Computed values

Task: estimate the HSE06 hybrid DFT result for vacancy-ordered double perovskite Cl6Rb2Zr (1 1 1) (17.5 Å thick film).
Answer: theoretical energy gap 5.05 eV

Task: estimate the r2SCAN meta-GGA result for substitutional europium on the strontium site (next to 4 Rh and 4 Si) in tetragonal GeRh2SiSr2 in P4mm, tetragonal (1 of 8 replaced).
Answer: DOS within ~0.4 eV of EF 0.668 states/eV per atom, spin polarisation of the electronic states near the Fermi level 31.14 %, net spin magnetic moment per cell 7.096 μB and largest single-site spin moment (m_max) 6.557 μB

Task: estimate the DFT-LDA result for the (110) surface of Ti2Fe in I4/mmm (12.5 Å film) (remark: doubtful: it includes the strain energy of another functional's geometry).
Answer: γ_surf 2.22 J m-2

Q: What does MACE-MPA-0 (machine-learned potential) give for monoclinic AuBaS3Sc in P2_1/m, monoclinic?
A: The Voigt–Reuss–Hill shear modulus is 27.58 GPa, the polycrystalline Young's modulus (Hill) is 71.20 GPa, the Hill-averaged Poisson ratio is 0.291, the polycrystalline longitudinal elastic wave velocity vl is 4.110 km s⁻¹, the speed of sound (shear waves, polycrystal) is 2.233 km s⁻¹ and the θD from elastic constants is 257.9 K.